Crystal  System  Method  Remark  Overall barrier (largest rise from any state to a later one, desorption included) [eV]
Co(0001) with 1.2 I per nm² on its terrace  etch step *Co + *I → CoI(g) (the Co is an adatom, and takes I from the terrace), 0.84 nm² cell  r2SCAN+rVV10  not checked against measurements; a higher saddle may lie on the way; the open-shell product is less sure  4.16